compound; symmetry; system; theory; remark; D(E) averaged from about 0.4 eV below to about 0.4 eV above EF [states/eV per atom]
TaTi₃Se₈; P3̄m1; -; PBE+D3(BJ); -; 0.378
TaW5N6; C2/m; -; PBEsol; -; 0.379
SnGeSi₄; Cm; uniaxial strain ∥ [100]: +2.4%, transverse dimensions constant; PBE; -; 0.046
Na₁₂In₂CuAgO₈; Amm2; -; PBEsol; -; 0.147
Sb; P4/mmm; -; SCAN; -; 0.507
TaWSe₄; Pmmn; uniaxial strain ∥ [001]: +2%, transverse dimensions constant; PBE+D3(BJ); doubtful; 0.455
NbMo3S7Se; Pm; -; LDA; -; 0.300
IrCoSi₄; R3̄m; at a pressure of 16 GPa; PBEsol; -; 0.296